r²SCAN+rVV10 with HSE06 band edges predicts that S on As's site in GeSi2As3 in C2/m (site 4i at 0.33 0 0.33, in the growth that favours it most) has a charge-state +1 formation energy (E_F at the VB maximum) of 0.51 eV, a charge-state 0 formation energy (E_F at the VB maximum) of 1.72 eV and a charge-state -1 formation energy (E_F at the VB maximum) of 2.99 eV.

r²SCAN+rVV10 gives the (021) surface of LaI3 in Cmcm (ending in I over La, from the bulk band edges) an ionization energy of 6.3 eV.